Computed values

- niobium-doped In2O3 (Ia-3) with [Nb_In] = 1.9×10²¹ cm⁻³ (6.25% of that sublattice), periodic neutral impurity centers of point group 2, first coordination shell of 6 O, pristine r2SCAN lattice vectors, non-SOC calculation: LAK on r2SCAN geometries (remark: not checked against measurements; another form is close in energy, and other methods may prefer it) mean energy of the minority-spin Nb d level in the conduction band (above the valence band edge) 5.27 eV, bottom of the minority-spin Nb d level in the conduction band (above the valence band edge) 4.47 eV, top of the minority-spin Nb d level in the conduction band (above the valence band edge) 6.29 eV, fractional occupation of the conduction-band Nb d level in the minority spin channel 0.0 %, share on Nb of the minority-spin Nb d level in the conduction band 53 %
- cubic NiAl (Pm-3m), free-standing (100) slab, 1.29 nm thick,, 9 atomic layers thick, Al-terminated top and bottom, top side covered with 6.1 ordered Cl adatoms per nm², current in the [011] direction at 300 K: r²SCAN (remark: not checked against measurements) ballistic conductance per width G/W at -0.2 eV relative to the Fermi level 15.5 G₀/nm, ballistic conductance per width G/W at -0.1 eV relative to the Fermi level 14.6 G₀/nm, ballistic conductance per width G/W at +0.1 eV relative to the Fermi level 15.8 G₀/nm, ballistic conductance per width G/W at +0.2 eV relative to the Fermi level 15.2 G₀/nm